r²SCAN predicts that MgZn2Ga5 in Immm has an imaginary part of the dielectric constant due to interband transitions at 0.5 eV of 134, an imaginary part of the dielectric constant due to interband transitions at 0.75 eV of 128, an imaginary part of the dielectric constant due to interband transitions at 1 eV of 103, an imaginary part of the dielectric constant due to interband transitions at 1.25 eV of 83, an imaginary part of the dielectric constant due to interband transitions at 1.5 eV of 54 and an imaginary part of the dielectric constant due to interband transitions at 2 eV of 33. r²SCAN gives Mg$_{4}$PdSb in C2/c an imaginary part of the dielectric constant due to interband transitions at 3 eV of 13 and an imaginary part of the dielectric constant due to interband transitions at 5 eV of 4.1. r²SCAN predicts that La2Ag4ZnGa3 in P-4m2 has an imaginary part of the dielectric constant due to interband transitions at 3 eV of 7.7 and an imaginary part of the dielectric constant due to interband transitions at 5 eV of 6.5. r²SCAN predicts that Ca$_{3}$Mg$_{7}$Au$_{4}$ in C2/m has an imaginary part of the dielectric constant due to interband transitions at 0.5 eV of 119, an imaginary part of the dielectric constant due to interband transitions at 0.75 eV of 76, an imaginary part of the dielectric constant due to interband transitions at 1 eV of 46, an imaginary part of the dielectric constant due to interband transitions at 1.25 eV of 28, an imaginary part of the dielectric constant due to interband transitions at 1.5 eV of 18 and an imaginary part of the dielectric constant due to interband transitions at 2 eV of 10. r²SCAN gives TiNbWIr in F-43m an imaginary part of the dielectric constant due to interband transitions at 3 eV of 28 and an imaginary part of the dielectric constant due to interband transitions at 5 eV of 17. r²SCAN gives Hf$_{4}$GaC$_{2}$Bi in P-6m2 an imaginary part of the dielectric constant due to interband transitions at 0.5 eV of 58, an imaginary part of the dielectric constant due to interband transitions at 0.75 eV of 48, an imaginary part of the dielectric constant due to interband transitions at 1 eV of 33, an imaginary part of the dielectric constant due to interband transitions at 1.25 eV of 28, an imaginary part of the dielectric constant due to interband transitions at 1.5 eV of 21 and an imaginary part of the dielectric constant due to interband transitions at 2 eV of 16. r²SCAN gives Mg$_{5}$NiAg in P4/mmm an imaginary part of the dielectric constant due to interband transitions at 0.5 eV of 55, an imaginary part of the dielectric constant due to interband transitions at 0.75 eV of 46, an imaginary part of the dielectric constant due to interband transitions at 1 eV of 22, an imaginary part of the dielectric constant due to interband transitions at 1.25 eV of 15, an imaginary part of the dielectric constant due to interband transitions at 1.5 eV of 14 and an imaginary part of the dielectric constant due to interband transitions at 2 eV of 17. r²SCAN predicts that B20 cobalt monosilicide in P2$_{1}$3 has an imaginary part of the dielectric constant due to interband transitions at 3 eV of 11 and an imaginary part of the dielectric constant due to interband transitions at 5 eV of 12. r²SCAN gives Ba$_{3}$Cu$_{2}$In$_{9}$ in Immm an imaginary part of the dielectric constant due to interband transitions at 0.5 eV of 75, an imaginary part of the dielectric constant due to interband transitions at 0.75 eV of 60, an imaginary part of the dielectric constant due to interband transitions at 1 eV of 39, an imaginary part of the dielectric constant due to interband transitions at 1.25 eV of 32, an imaginary part of the dielectric constant due to interband transitions at 1.5 eV of 27 and an imaginary part of the dielectric constant due to interband transitions at 2 eV of 24. r²SCAN predicts that TaWMo2 in P4/mmm has an imaginary part of the dielectric constant due to interband transitions at 3 eV of 23 and an imaginary part of the dielectric constant due to interband transitions at 5 eV of 21. r²SCAN predicts that Tb$_{3}$ReB$_{7}$ in Cmcm has an imaginary part of the dielectric constant due to interband transitions at 3 eV of 13 and an imaginary part of the dielectric constant due to interband transitions at 5 eV of 9.3. r²SCAN gives Ni$_{3}$B (trinickel boride) in Pnma an imaginary part of the dielectric constant due to interband transitions at 0.5 eV of 105, an imaginary part of the dielectric constant due to interband transitions at 0.75 eV of 75, an imaginary part of the dielectric constant due to interband transitions at 1 eV of 51, an imaginary part of the dielectric constant due to interband transitions at 1.25 eV of 35, an imaginary part of the dielectric constant due to interband transitions at 1.5 eV of 26 and an imaginary part of the dielectric constant due to interband transitions at 2 eV of 19. r²SCAN gives Zn4Ga4Al3 in P-1 an imaginary part of the dielectric constant due to interband transitions at 3 eV of 10 and an imaginary part of the dielectric constant due to interband transitions at 5 eV of 1.8. r²SCAN gives hexagonal ZrO in P-62m an imaginary part of the dielectric constant due to interband transitions at 3 eV of 17 and an imaginary part of the dielectric constant due to interband transitions at 5 eV of 5.2. r²SCAN gives Sr$_{2}$Ag$_{2}$Sn in P4/mbm an imaginary part of the dielectric constant due to interband transitions at 0.5 eV of 77, an imaginary part of the dielectric constant due to interband transitions at 0.75 eV of 56, an imaginary part of the dielectric constant due to interband transitions at 1 eV of 21, an imaginary part of the dielectric constant due to interband transitions at 1.25 eV of 15, an imaginary part of the dielectric constant due to interband transitions at 1.5 eV of 16 and an imaginary part of the dielectric constant due to interband transitions at 2 eV of 13. r²SCAN predicts that Ta$_{6}$W$_{5}$Mo in Immm has an imaginary part of the dielectric constant due to interband transitions at 0.5 eV of 24, an imaginary part of the dielectric constant due to interband transitions at 0.75 eV of 21, an imaginary part of the dielectric constant due to interband transitions at 1 eV of 22, an imaginary part of the dielectric constant due to interband transitions at 1.25 eV of 22, an imaginary part of the dielectric constant due to interband transitions at 1.5 eV of 23 and an imaginary part of the dielectric constant due to interband transitions at 2 eV of 14.